| Compound | Symmetry | Theory | Electron m* at 3° relative to the a axis [m0] | me* at 12° from c [m0] | me* at 4° from the (010) plane normal [m0] |
|---|---|---|---|---|---|
| C₁₈H₂₈N₂O₂ | No. 2 | r2SCAN+rVV10 | 1.2 | 5.4 | 24 |